At the the learned potential PET-MAD (on structures that it relaxed and DFT didn't) level, LiCsH2 in No. 64 (ion: H, by: vacancy) shows a migration barrier for H by vacancies, by a learned potential of 0.31 eV and a migration barrier for H by vacancies in all three directions, by a learned potential of 0.95 eV.